First-principles data

- TiSnNbS6 in P3m1, +2% uniaxial strain along [11-20], other dimensions held: LDA N(E) within ~0.2 eV of EF 0.320 states/eV per atom
- tetragonal Pd2Co3 in I4/mmm, ferromagnetic order: GGA-PBEsol magnetic moment 1.18 Bohr magnetons per atom
- monoclinic GaIn4As3Sb2 in Cm: GGA-PBEsol E_f -0.14 eV per atom
- monoclinic Cd7HgS6Se2 in Cm: Stillinger-Weber (force field) (remark: without LO-TO splitting) top zone-centre optical mode 373 1/cm